- bare CoSi2(111), ending in a Si-Co-Si trilayer, surface Co atom (bonded to 7 Si, and to Cl of the adsorbate; 0.5 Å below the adsorbate-free surface's top heavy atom; one of 2 alike) beside reacted SiCl4 (split into Cl2Si (on Co) and 2 × Cl (on Co and Si)), coverage 0.91 per nm²: RPBE ΔSCF on r2SCAN+rVV10 geometries (remark: its lab check passed, but had no case like this; its calibration, in a metal, may not carry over; other products may be lower) Co 2p3/2 core-level binding energy (CLBE, Fermi-level reference, aligned to one measured peak) 778.35 eV
- bare Co(0001), surface Co atom (bonded to 9 Co, and to Cl of the adsorbate; 0.1 Å above the adsorbate-free surface's top heavy atom; one of 6 alike) beside reacted AlCl3 (split into AlCl (on Co) and 2 × Cl (on Co)), coverage 1.19 per nm²: RPBE ΔSCF on r2SCAN+rVV10 geometries (remark: its lab check passed, but had no case like this; its calibration, in a metal, may not carry over; other products may be lower; about the mean of a spin-split line) Co 2p3/2 core-level binding energy (CLBE, Fermi-level reference, aligned to one measured peak) 778.12 eV
- Ir(111)-(2×2)-O (θ = 1/4, fcc sites), Co atom (bonded to H, 5 C and Co) of intact adsorbed dicobalt hexacarbonyl tert-butylacetylene, adsorbed at an areal density of 0.98/nm²: PBEsol ΔSCF on r2SCAN+rVV10 geometries (remark: its lab check passed, but had no case like this; its calibration, in a metal, may not carry over; at best metastable, as a reacted form is lower; less sure for a transition metal in a compound) Co 2p3/2 core-level binding energy (CLBE, Fermi-level reference, aligned to one measured peak) 780.33 eV